compound  space group  system  method  result
LiMn31Si8B12  Pm  -  DFT (r2SCAN)  elastic shear modulus 115 GPa; E 272 GPa
lanthanum beryllium boride (La2BeB7)  Pmc21  -  DFT (r2SCAN)  formation energy from the elements -0.52 eV atom⁻¹
yttrium cobalt hafnium oxide (Y2CoHfO6)  P21/c  -  r²SCAN+U+rVV10  V/N 12.1 Å³/atom
chromium nitride (Cr3N4)  P-6m2  (20-23) face  DFT (r2SCAN)  γ_surf 1.79 J m-2
magnesium zinc tin telluride (Mg9Zn10SnTe20)  I-4  (1 1 1) face  DFT (r2SCAN)  γ_surf 0.39 J m-2
γ-molybdenum monocarbide  P-6m2  -  DFT (LDA)  elastic shear modulus 266 GPa; E 650 GPa
calcium zirconium nitride (CaZrN2)  R-3m  -  DFT (r2SCAN)  formation energy from the elements -1.77 eV atom⁻¹
Th4Ir3 intermetallic  I-43d  -  DFT (r2SCAN)  formation energy from the elements -0.90 eV atom⁻¹